Calculated properties

Formula & Symmetry & Theory & Minimum yttrium–sulfur bond distance d$_{min}$ [Å] & Minimum yttrium–phosphorus bond distance d$_{min}$ [Å] & Minimum yttrium–tellurium bond distance d$_{min}$ [Å] \\
\hline
ordered Y$_3$PTe$_{0.5}$S$_{1.5}$ & C2/m & r²SCAN & 2.70 & 2.77 & 3.02 \\